Computed values

[DFT-HSE06] hexagonal La2O3, Sn_La defect, net spin 1 μB at charge -2 and 0 μB at charge -3 (remark: one charge is never the lowest (negative U); the same atoms are lower as another defect; the host also self-traps holes; such energies were too low in their lab check): vertical emission energy if radiative (hole capture at charge -3) = 3.29 eV, vertical photoionization energy (hole release from charge -2) = 5.20 eV